Simulation summary

compound, symmetry, system, functional, remark, result, experiment
PbSnZr2O6, P4/mmm, -, DFT-PBEsol, -, volume 14.1 Å³ per atom, -
RuCoIr2Si8, "P2/m, No. 10", -, LAK, -, density of states within about 0.4 eV of the Fermi level 0.384 states/eV per atom, -
Cs4SnS4, "P-43m, No. 215", -, PET-MAD-S 1.6 (machine-learned potential), -, volume 38.3 Å³ per atom, -
BiPd, "P21/c, No. 14", -, PET-MAD-S 1.6 (machine-learned potential), -, formation energy -0.27 eV per atom, -
Ag7MnAs4, "P-42m, No. 111", P = 1 GPa, DFT-r2SCAN, -, net magnetic moment 0.26 μB per atom, -
fcc indium, -, -, DFT-PBE, -, elastic constant C44 8.03 GPa; Poisson's ratio (Hill average) 0.458, "In (tetragonal, I4/mmm): Poisson's ratio = 0.45"
La2RuAlO6, "P4/mmm, No. 123", P = 2.5 GPa, DFT-PBEsol, doubtful, largest spin moment on one atom 0.142 μB, -
GaAlN2, P3m1, -, PET-OMAD-S (machine-learned potential), -, lowest optical phonon at the zone centre (negative if imaginary) 173.5 cm⁻¹, -
Al3B5N8, P3m1, -, r2SCAN+D3(BJ)-ATM+SOC, -, calculated band gap 0.00 eV, -
Ti3VC2N2, "R-3m, No. 166", uniaxial strain ∥ [0001]: +0.8%, GFN1-xTB (tight binding), -, volume 8.9 Å³ per atom, -
YGaAl2N4, "P3m1, No. 156", keeping the InGaAl2N4 lattice, DFT-PBE, -, static dielectric constant 11.0, -
ordered GaP0.875As0.125, "R3, No. 146", -, DFT-PBEsol, -, lattice constant a 9.452 Å; lattice constant c 11.56 Å; density 4.730 g/cm³; mean distance to the nearest neighbour 2.337 Å, -